Calculated properties

formula	symmetry	method	result
Ag3Te2	P-421m	r²SCAN+rVV10	formation energy -0.04 eV per atom
La2Pt15Ag2	R-3m	r2SCAN meta-GGA	mean Bader charge (La) 1.81 e; mean Bader charge (Pt) -0.28 e; mean Bader charge (Ag) 0.28 e